r2SCAN+rVV10 predicts that a wurtzite Al0.67Sc0.33N(0001) film sandwiched between two Pt(111) electrodes under short-circuit boundary conditions (8 cation planes thick, ordered alloy with zigzag chains of the rarer cation, at -2% biaxial strain, fcc Pt strained to fit the film, abrupt single-domain model, at the interface that the polarization points toward) (remark: not checked against measurements) has a 2D density of Al(film)···Pt(electrode) close contacts of 7.5 per nm², a length of the shortest contact between aluminum in the film and platinum in the electrode of 2.52 Å, a ⟨d⟩ of Al(film)–Pt(electrode) contacts of 2.53 Å, a 2D density of Sc(film)···Pt(electrode) close contacts of 15.1 per nm², a length of the shortest contact between scandium in the film and platinum in the electrode of 2.70 Å and a ⟨d⟩ of Sc(film)–Pt(electrode) contacts of 3.08 Å.